orthorhombic MgPb4S4Se (100) (Imm2, No. 44), 8.1 Å thick by PBEsol -> electron affinity χ 3.20 eV
LiMgH3 (R-3), (11-20) surface, 7.4 Å film by r2SCAN -> electron affinity χ 1.75 eV
monoclinic NbVO5 (010) (P2_1/m, No. 11), 7.4 Å thick by vdW-DF -> electron affinity χ 4.86 eV
tetragonal Sn5SSe4 (110) (I4/mmm, No. 139), 11.8 Å thick by MS1 -> electron affinity χ 3.44 eV
tetragonal Cs2HgSnTe4 (100) (I-42m, No. 121), 9.0 Å thick by LDA -> electron affinity χ 3.95 eV
tetragonal CaZrV2O8 (100) (I-4m2, No. 119), 10.5 Å thick by r2SCAN -> electron affinity χ 4.83 eV
trigonal CsKNa2Te2 (10-10) (P-3m1, No. 164), 13.9 Å thick by PBEsol -> electron affinity χ 2.74 eV
orthorhombic BaCaSn (010) (Pnma, No. 62), 10.5 Å thick by r2SCAN+SOC -> electron affinity χ 2.32 eV
monoclinic KAuCdS2 (010) (P2/c, No. 13), 5.3 Å thick by HISS -> electron affinity χ 2.30 eV
tetragonal LiYF4 (lithium yttrium fluoride) (I4_1/a, No. 88), (001) surface plane, 8.0 Å thick by PBEsol -> electron affinity χ 1.74 eV
RbK2H2F (I4/mmm), (001) surface, 8.4 Å film by HSE06 -> electron affinity χ 0.71 eV
monoclinic BaTiS4 (110) (C2/c, No. 15), 12.7 Å thick by HSE06 -> electron affinity χ 3.07 eV
roterbärite (CuPdBiSe3), (010) surface plane, 4.0 Å thick by PBEsol -> electron affinity χ 4.81 eV
K2PuCl6 (C2/m), (001) surface, 12.0 Å film by LDA+U (remark: doubtful: the cells may differ in a second way, such as a distortion that only some of them made, so their differences needn't come from the stated change) -> electron affinity χ 5.47 eV
rhombohedral InS (indium(II) sulfide) (R-3m, No. 166), two-dimensional crystal, 1-layer slab by HSE06+D3 -> electron affinity χ 4.23 eV
tetragonal Al2SbBi (110) (I-42d, No. 122), 8.8 Å thick by HSE06 -> electron affinity χ 3.84 eV